Simulation summary

At the transition-state theory on r2SCAN+rVV10 level, the reaction HfCp(NMe2)3 → C11H22HfN3* + H* (by C-H scission; HfCp(NMe2)3 = (cyclopentadienyl)tris(dimethylamido)hafnium) at a full inhibitor layer of methanethiol (bound by MeSH → CH3S* + ½ H2; 6.1 per nm²), less one molecule per cell, on bare Cu(111) surface (1.48 nm² cell, gas at 10 Pa) (remark: not checked against measurements; an unconfirmed saddle; the inhibitors move aside, over an unknown barrier; with estimated vibrations) shows an Arrhenius activation energy referenced to the adsorbed state at 250 °C of 0.75 eV, a log10 of the pre-exponential factor for the reaction from the adsorbed state in s⁻¹ at 250 °C of 12.7, a log10(k/s⁻¹) from the adsorbed state at 250 °C of 5.5 and a lg of the reactive collision probability at the surface at 250 °C of -6.2.
According to transition-state theory on r2SCAN+rVV10, the reaction MoCl5 → MoCl4* + Cl* at a full inhibitor layer of butylphosphonic acid (bound by BuPO3H2 → PC4H10O3* + ½ H2; 5.4 per nm²) on bare W(110) surface (1.48 nm² cell, gas at 10 Pa) (remark: not checked against measurements; an unconfirmed saddle; each molecule is taken to wait as the bound ion; the adsorbed precursor is ionized, so this holds only at about one per cell; with estimated vibrations) has an Arrhenius activation energy referenced to the adsorbed state at 400 °C of 1.05 eV, a log10 of the pre-exponential factor for the reaction from the adsorbed state in s⁻¹ at 400 °C of 11.4, a log10(k/s⁻¹) from the adsorbed state at 400 °C of 3.5 and a log10 of the forward turnover frequency in s⁻¹ at 400 °C, neglecting the reverse reaction of 3.4.
At the transition-state theory on HSE06-D3(BJ)//r2SCAN+rVV10 level, the reaction OH* + EtOH → OEt* + H2O (EtOH = ethanol) on methylated a-SiO$_{2}$ (SiOCH model) with 2.8 Si-CH$_{3}$ and 1.4 OH per nm² (1.45 nm² cell, gas at 10 Pa) (remark: r2SCAN+rVV10 missed its lab check on sticking probabilities; one patch of a glass that a learned potential made; the slab may have a lower form; with estimated vibrations) shows an Arrhenius activation energy referenced to the adsorbed state at 250 °C of 1.24 eV, a log10(k/s⁻¹) from the adsorbed state at 250 °C of -0.3, a decadic logarithm of the reverse reaction rate constant, k in s⁻¹, at 250 °C of 3.2 and a lg of the reactive collision probability at the surface at 250 °C of -10.4.
According to transition-state theory on rev-vdW-DF2//r2SCAN+rVV10, the reaction N-H* + Hf(NMe2)4 → N-Hf(NMe2)3* + HNMe2 (Hf(NMe2)4 = tetrakis(dimethylamido)hafnium) at a full inhibitor layer of dichlorodimethylsilane (bound by SiMe2Cl2 + H* → SiC2H6Cl* + HCl; 2.6 per nm²) on amorphous Si$_{3}$N$_{4}$, surface groups: 4.3 NH$_{2}$/nm² + 4.3 NH/nm² (1.16 nm² cell, gas at 10 Pa) (remark: not checked against measurements; its edge-sharing tetrahedra may be unusually reactive; one patch of a glass that a learned potential made; the slab has a lower form; with estimated vibrations) has an Arrhenius activation energy referenced to the adsorbed state at 250 °C of 1.86 eV, a log10(k/s⁻¹) from the adsorbed state at 250 °C of -9.4 and a lg of the reactive collision probability at the surface at 250 °C of -23.3.
According to transition-state theory on optB88-vdW//r2SCAN+rVV10, the reaction [C2H5O]* + MoCl5 → Cl* + [C2H5O]MoCl4 at a full inhibitor layer of ethanol (bound by EtOH + OH* → C2H5O* + H2O; 4.7 per nm²), less one molecule per cell, on a-Ta$_{2}$O$_{5}$ (4.7 OH/nm²) (1.27 nm² cell, gas at 10 Pa) (remark: not checked against measurements; from a constrained structure, not a true saddle; one patch of a glass that a learned potential made; the slab has a lower form; the top may be a constrained point on the way into the layer; with estimated vibrations) has an Arrhenius activation energy referenced to the adsorbed state at 400 °C of 0.78 eV, a log10(k/s⁻¹) from the adsorbed state at 400 °C of 6.7 and a lg of the reactive collision probability at the surface at 400 °C of -2.3.
According to transition-state theory on r2SCAN+rVV10, the reaction Ru(tmm)(CO)3 → Ru(tmm)(CO)2* + CO (Ru(tmm)(CO)3 = tricarbonyl(trimethylenemethane)ruthenium) on O-terminated TiN(111) with 1 ML O on the sites of the next N layer and H on 1/3 of the O atoms (0.93 nm² cell, gas at 10 Pa) (remark: this method missed its lab check on sticking probabilities; a structure isn't fully relaxed; an approximate top, which may be no true saddle; with estimated vibrations) has an Arrhenius activation energy referenced to the adsorbed state at 250 °C of 1.78 eV, a log10 of the pre-exponential factor for the reaction from the adsorbed state in s⁻¹ at 250 °C of 12.9, a log10(k/s⁻¹) from the adsorbed state at 250 °C of -4.2, a decadic logarithm of the reverse reaction rate constant, k in s⁻¹, at 250 °C of 4.7 and a lg of the reactive collision probability at the surface at 250 °C of -15.4.
At the transition-state theory on rev-vdW-DF2//r2SCAN+rVV10 level, the reaction SiMe3(OMe) → C4H11OSi* + H* (by C-H scission; SiMe3(OMe) = methoxytrimethylsilane) on bare Mo(110) surface (1.12 nm² cell, gas at 10 Pa) (remark: this method missed its lab check on sticking probabilities; with estimated vibrations) shows an Arrhenius activation energy referenced to the adsorbed state at 250 °C of 0.29 eV, a log10(k/s⁻¹) from the adsorbed state at 250 °C of 9.9, a decadic logarithm of the reverse reaction rate constant, k in s⁻¹, at 250 °C of 1.3 and a lg of the reactive collision probability at the surface at 250 °C of -0.6.
At the transition-state theory on HSE06-D3(BJ)//r2SCAN+rVV10 level, the reaction O-H* + MoCl5 → O-MoCl4* + HCl at a full inhibitor layer of 3-hexyne (bound by hexyne + H* → C6H11*; 2.5 per nm²), less one molecule per cell, on a-HfO$_{2}$ (6.7 OH/nm²) (1.19 nm² cell, gas at 10 Pa) (remark: not checked against measurements; from a constrained structure, not a true saddle; one patch of a glass that a learned potential made; the true top may be higher; with estimated vibrations) shows an Arrhenius activation energy referenced to the adsorbed state at 400 °C of 0.52 eV, a log10(k/s⁻¹) from the adsorbed state at 400 °C of 9.0 and a lg of the reactive collision probability at the surface at 400 °C of 0.0.
At the transition-state theory on ωB97M-V//r2SCAN+rVV10 level, the reaction Mo(CO)6 → Mo(CO)5* + CO at a full inhibitor layer of butylamine (bound by BuNH2 + OH* → C4H10N* + H2O; 3.6 per nm²) on a-Al$_{2}$O$_{3}$ (7.2 OH/nm²) (1.11 nm² cell, gas at 10 Pa) (remark: not checked against measurements; an unconfirmed saddle; one patch of a glass that a learned potential made; the slab has a lower form; with estimated vibrations) shows an Arrhenius activation energy referenced to the adsorbed state at 250 °C of 1.32 eV, a log10(k/s⁻¹) from the adsorbed state at 250 °C of -1.5, a decadic logarithm of the reverse reaction rate constant, k in s⁻¹, at 250 °C of 11.0 and a lg of the reactive collision probability at the surface at 250 °C of -12.9.
At the transition-state theory on optB88-vdW//r2SCAN+rVV10 level, the reaction [C2H5O]* + MoCl5 → Cl* + [C2H5O]MoCl4 at a full inhibitor layer of ethanol (bound by EtOH + OH* → C2H5O* + H2O; 5.6 per nm²) on OH-covered Cu$_{2}$O(100) (5.6 bridging OH per nm²), a model for native Cu oxide (1.43 nm² cell, gas at 10 Pa) (remark: not checked against measurements; from a constrained structure, not a true saddle; the adsorbed precursor is ionized, so this holds only at about one per cell; with estimated vibrations) shows an Arrhenius activation energy referenced to the adsorbed state at 400 °C of 1.05 eV and a log10(k/s⁻¹) from the adsorbed state at 400 °C of 5.3.
At the transition-state theory on HSE06-D3(BJ)//r2SCAN+rVV10 level, the reaction PCl3 → PCl2* + Cl* (opening one of the surface's Si-Ge bonds) on Si0.5Ge0.5(100)-(2×1), with one Cl on each dimer atom (1.22 nm² cell, gas at 10 Pa) (remark: r2SCAN+rVV10 missed its lab check on sticking probabilities; one random arrangement of the alloy) shows an Arrhenius activation energy referenced to the adsorbed state at 250 °C of 2.14 eV, a log10(k/s⁻¹) from the adsorbed state at 250 °C of -8.6, a decadic logarithm of the reverse reaction rate constant, k in s⁻¹, at 250 °C of 2.4 and a log10 of the forward turnover frequency in s⁻¹ at 250 °C, neglecting the reverse reaction of -17.6.
At the transition-state theory on optB88-vdW//r2SCAN+rVV10 level, the reaction Hf(NMe2)4 → C8H23HfN4* + H* (by C-H scission; Hf(NMe2)4 = tetrakis(dimethylamido)hafnium) at a full inhibitor layer of acetylacetone (enol) (bound by Hacac → C5H7O2* + ½ H2; 2.4 per nm²), less one molecule per cell, on bare Pt(111) surface (1.67 nm² cell, gas at 10 Pa) (remark: not checked against measurements; with estimated vibrations) shows an Arrhenius activation energy referenced to the adsorbed state at 250 °C of 0.29 eV, a log10(k/s⁻¹) from the adsorbed state at 250 °C of 6.4, a decadic logarithm of the reverse reaction rate constant, k in s⁻¹, at 250 °C of 6.9 and a lg of the reactive collision probability at the surface at 250 °C of -0.8.